DFT results

crystal  space group  theory  result
Ge7 Ti4 Zn1  I-4m2  r²SCAN  per-atom electron population of the occupied Ti(3d) states 3.1; titanium 3d band centre (filled states only, Fermi level at zero) -1.87 eV; per-atom electron population of the occupied Zn(3d) states 9.9; zinc 3d band centre (filled states only, Fermi level at zero) -7.44 eV; per-atom electron population of the occupied Ge(4s) states 1.4; germanium 4s band centre (filled states only, Fermi level at zero) -8.81 eV
Co8 Hf2 Sc1 Ta1  R3m  r²SCAN  per-atom electron population of the occupied Co(3d) states 7.8; cobalt 3d band centre (filled states only, Fermi level at zero) -2.56 eV
PaVI6  P-31m  r2SCAN+U+rVV10  per-atom electron population of the occupied Pa(6d) states 2.5; per-atom electron population of the occupied Pa(5f) states 1.9; occupied Pa 5f band centre relative to the VBM -1.00 eV; per-atom electron population of the occupied V(3d) states 3.7; occupied V 3d band centre relative to the VBM -1.87 eV; per-atom electron population of the occupied I(5p) states 5.2
Ni6Pt5Ge  Immm  r²SCAN  per-atom electron population of the occupied Ni(3d) states 8.8; nickel 3d band centre (filled states only, Fermi level at zero) -1.98 eV; per-atom electron population of the occupied Pt(5d) states 9.0; platinum 5d band centre (filled states only, Fermi level at zero) -3.85 eV; per-atom electron population of the occupied Ge(4s) states 1.5; germanium 4s band centre (filled states only, Fermi level at zero) -9.98 eV
Bi2 Sb1 Sc4 Se1  P2/m  r2SCAN+rVV10  per-atom electron population of the occupied Sc(3d) states 1.8; scandium 3d band centre (filled states only, Fermi level at zero) -2.66 eV; per-atom electron population of the occupied Bi(6s) states 1.7; bismuth 6s band centre (filled states only, Fermi level at zero) -11.41 eV; per-atom electron population of the occupied Bi(6p) states 4.0; bismuth 6p band centre (filled states only, Fermi level at zero) -2.82 eV
Co1 La8 Ni1 Ru2  P2/m  r²SCAN  per-atom electron population of the occupied Ni(3d) states 8.9; nickel 3d band centre (filled states only, Fermi level at zero) -2.26 eV; per-atom electron population of the occupied Ru(4d) states 7.4; ruthenium 4d band centre (filled states only, Fermi level at zero) -2.15 eV
As1 N1 Zr2  P63/mmc  r²SCAN  per-atom electron population of the occupied N(2p) states 4.1; nitrogen 2p band centre (filled states only, Fermi level at zero) -5.11 eV
Ag2 Pd1 Zn4  P2/m  r²SCAN  per-atom electron population of the occupied Pd(4d) states 9.6; palladium 4d band centre (filled states only, Fermi level at zero) -3.03 eV; per-atom electron population of the occupied Ag(4d) states 9.9; silver 4d band centre (filled states only, Fermi level at zero) -5.10 eV; per-atom electron population of the occupied Zn(3d) states 10; zinc 3d band centre (filled states only, Fermi level at zero) -7.65 eV
Cu2 Sc1 Sn2  I4/mmm  r²SCAN  per-atom electron population of the occupied Sc(3d) states 1.9; scandium 3d band centre (filled states only, Fermi level at zero) -1.82 eV; per-atom electron population of the occupied Cu(3d) states 9.8; copper 3d band centre (filled states only, Fermi level at zero) -3.54 eV; per-atom electron population of the occupied Sn(5s) states 1.4; tin 5s band centre (filled states only, Fermi level at zero) -8.34 eV
Pa1 Rb3 Se6 Tl2  C2/m  r2SCAN+rVV10  per-atom electron population of the occupied Pa(5f) states 1.6; protactinium 5f band centre (filled states only, Fermi level at zero) -1.42 eV; per-atom electron population of the occupied Se(4p) states 4.6; selenium 4p band centre (filled states only, Fermi level at zero) -1.92 eV
Ba2NiZn4  I4/mmm  r²SCAN  per-atom electron population of the occupied Ba(5p) states 6.0; barium 5p band centre (filled states only, Fermi level at zero) -14.22 eV; per-atom electron population of the occupied Ni(3d) states 9.1; nickel 3d band centre (filled states only, Fermi level at zero) -2.06 eV; per-atom electron population of the occupied Zn(3d) states 10; zinc 3d band centre (filled states only, Fermi level at zero) -7.23 eV
Co3 Ge5 Tb2  Ibam  r²SCAN  per-atom electron population of the occupied Tb(5d) states 2.3; terbium 5d band centre (filled states only, Fermi level at zero) -3.01 eV; per-atom electron population of the occupied Co(3d) states 8.0; cobalt 3d band centre (filled states only, Fermi level at zero) -1.72 eV; per-atom electron population of the occupied Ge(4s) states 1.4; germanium 4s band centre (filled states only, Fermi level at zero) -9.03 eV
Ca1 I6 Pb1 Tl2  R3  r2SCAN+rVV10  per-atom electron population of the occupied Tl(6s) states 2.0; occupied Tl 6s band centre relative to the VBM -3.82 eV; per-atom electron population of the occupied Tl(6p) states 0.9; per-atom electron population of the occupied Pb(6s) states 2.0; occupied Pb 6s band centre relative to the VBM -6.91 eV; per-atom electron population of the occupied Pb(6p) states 1.5
Co1 Na3 O8 Tl3  R-3m  r²SCAN  per-atom electron population of the occupied Tl(6s) states 0.8; occupied Tl 6s band centre relative to the VBM -5.49 eV; per-atom electron population of the occupied Tl(6p) states 0.7; occupied Tl 6p band centre relative to the VBM -3.26 eV; per-atom electron population of the occupied Co(3d) states 6.9; occupied Co 3d band centre relative to the VBM -2.65 eV
B2 O5 Ra2  P-1  r²SCAN  per-atom electron population of the occupied B(2p) states 1.1; occupied B 2p band centre relative to the VBM -4.18 eV; per-atom electron population of the occupied O(2p) states 5.1; occupied O 2p band centre relative to the VBM -2.34 eV
C7H2BrF4NO  P-1  r2SCAN+rVV10  per-atom electron population of the occupied C(2p) states 2.4; occupied C 2p band centre relative to the VBM -5.90 eV; per-atom electron population of the occupied H(1s) states 0.5; occupied H 1s band centre relative to the VBM -6.74 eV; per-atom electron population of the occupied O(2p) states 4.5; occupied O 2p band centre relative to the VBM -4.54 eV
Au2 Cs2 Te4 Zr1  C222  r2SCAN+rVV10  per-atom electron population of the occupied Cs(5p) states 6.0; occupied Cs 5p band centre relative to the VBM -8.83 eV; per-atom electron population of the occupied Au(5d) states 9.8; occupied Au 5d band centre relative to the VBM -3.80 eV; per-atom electron population of the occupied Zr(4d) states 3.0; occupied Zr 4d band centre relative to the VBM -2.12 eV
rhombohedral CaC6  -  r²SCAN  per-atom electron population of the occupied C(2p) states 3.0; carbon 2p band centre (filled states only, Fermi level at zero) -7.91 eV
Na4 Pu3 S8 Sc1  R-3m  r²SCAN  per-atom electron population of the occupied Sc(3d) states 1.5; per-atom electron population of the occupied Pu(6d) states 2.0; per-atom electron population of the occupied Pu(5f) states 5.3; occupied Pu 5f band centre relative to the VBM -0.77 eV; per-atom electron population of the occupied S(3p) states 4.8; occupied S 3p band centre relative to the VBM -3.08 eV
In2 Ir1 Nd1  Cmcm  r²SCAN  per-atom electron population of the occupied Nd(5d) states 2.1; neodymium 5d band centre (filled states only, Fermi level at zero) -2.59 eV; per-atom electron population of the occupied Ir(5d) states 8.1; iridium 5d band centre (filled states only, Fermi level at zero) -2.39 eV; per-atom electron population of the occupied In(5s) states 1.1; indium 5s band centre (filled states only, Fermi level at zero) -6.09 eV
Cs2 Mn1 S4 V1  Fddd  r2SCAN+rVV10  per-atom electron population of the occupied Cs(5p) states 6.0; occupied Cs 5p band centre relative to the VBM -8.69 eV; per-atom electron population of the occupied Mn(3d) states 5.4; occupied Mn 3d band centre relative to the VBM -2.89 eV; per-atom electron population of the occupied V(3d) states 3.8; occupied V 3d band centre relative to the VBM -2.87 eV
Ba1 S3 Sn1  C2/c  r2SCAN+rVV10  per-atom electron population of the occupied Ba(5p) states 6.0; occupied Ba 5p band centre relative to the VBM -12.51 eV; per-atom electron population of the occupied Sn(5s) states 1.2; occupied Sn 5s band centre relative to the VBM -7.99 eV; per-atom electron population of the occupied Sn(5p) states 2.0; per-atom electron population of the occupied S(3p) states 4.9
B1 Fe2 O4  Pc  r2SCAN+U  per-atom electron population of the occupied Fe(3d) states 5.9; occupied Fe 3d band centre relative to the VBM -5.15 eV; per-atom electron population of the occupied B(2p) states 1.0; occupied B 2p band centre relative to the VBM -6.58 eV; per-atom electron population of the occupied O(2p) states 5.1; occupied O 2p band centre relative to the VBM -4.79 eV
Cs5 I2 P2  Cmce  r2SCAN+rVV10  per-atom electron population of the occupied Cs(5p) states 6.0; occupied Cs 5p band centre relative to the VBM -10.35 eV; per-atom electron population of the occupied P(3p) states 4.2; occupied P 3p band centre relative to the VBM -2.17 eV; per-atom electron population of the occupied I(5p) states 5.7; occupied I 5p band centre relative to the VBM -4.08 eV
Nb1 Ru1 Ti4  C2/m  r²SCAN  per-atom electron population of the occupied Ti(3d) states 2.9; titanium 3d band centre (filled states only, Fermi level at zero) -1.49 eV; per-atom electron population of the occupied Nb(4d) states 4.5; niobium 4d band centre (filled states only, Fermi level at zero) -1.80 eV; per-atom electron population of the occupied Ru(4d) states 7.4; ruthenium 4d band centre (filled states only, Fermi level at zero) -2.85 eV
Mg5Ag4Ga4  I4/m  r²SCAN  per-atom electron population of the occupied Ag(4d) states 9.8; silver 4d band centre (filled states only, Fermi level at zero) -5.70 eV; per-atom electron population of the occupied Ga(4s) states 1.4; gallium 4s band centre (filled states only, Fermi level at zero) -5.95 eV; per-atom electron population of the occupied Ga(4p) states 2.5; gallium 4p band centre (filled states only, Fermi level at zero) -3.72 eV
LaHfSe3  C2/m  r2SCAN+rVV10  per-atom electron population of the occupied La(5d) states 1.9; per-atom electron population of the occupied La(4f) states 0.2; lanthanum 4f band centre (filled states only, Fermi level at zero) -2.87 eV; per-atom electron population of the occupied Hf(5d) states 2.8; per-atom electron population of the occupied Se(4p) states 4.5; selenium 4p band centre (filled states only, Fermi level at zero) -3.87 eV
Cl4 Hg1 Pb1  C2/c  r2SCAN+rVV10  per-atom electron population of the occupied Pb(6s) states 2.0; occupied Pb 6s band centre relative to the VBM -5.73 eV; per-atom electron population of the occupied Pb(6p) states 1.2; per-atom electron population of the occupied Hg(5d) states 10; occupied Hg 5d band centre relative to the VBM -5.25 eV; per-atom electron population of the occupied Cl(3p) states 5.5
Bi1 F8 Sb1  P21/m  r2SCAN+rVV10  per-atom electron population of the occupied Bi(6s) states 1.9; occupied Bi 6s band centre relative to the VBM -6.86 eV; per-atom electron population of the occupied Bi(6p) states 0.9; occupied Bi 6p band centre relative to the VBM -3.75 eV; per-atom electron population of the occupied Sb(5s) states 0.6; occupied Sb 5s band centre relative to the VBM -8.27 eV
Ge1 Pt2  I4/mmm  r²SCAN  per-atom electron population of the occupied Pt(5d) states 9.0; platinum 5d band centre (filled states only, Fermi level at zero) -3.75 eV; per-atom electron population of the occupied Ge(4s) states 1.4; germanium 4s band centre (filled states only, Fermi level at zero) -10.18 eV; per-atom electron population of the occupied Ge(4p) states 2.8; germanium 4p band centre (filled states only, Fermi level at zero) -5.19 eV
H2 O9 Si2 Zn4  Cm  r²SCAN  per-atom electron population of the occupied Zn(3d) states 9.9; occupied Zn 3d band centre relative to the VBM -3.72 eV; per-atom electron population of the occupied H(1s) states 0.3; occupied H 1s band centre relative to the VBM -5.63 eV; per-atom electron population of the occupied Si(3p) states 0.9; occupied Si 3p band centre relative to the VBM -4.27 eV
C2 Sb3 Sc7  Cmmm  r²SCAN  per-atom electron population of the occupied Sc(3d) states 1.9; scandium 3d band centre (filled states only, Fermi level at zero) -2.54 eV; per-atom electron population of the occupied C(2p) states 3.5; carbon 2p band centre (filled states only, Fermi level at zero) -3.09 eV; per-atom electron population of the occupied Sb(5s) states 1.6; antimony 5s band centre (filled states only, Fermi level at zero) -10.25 eV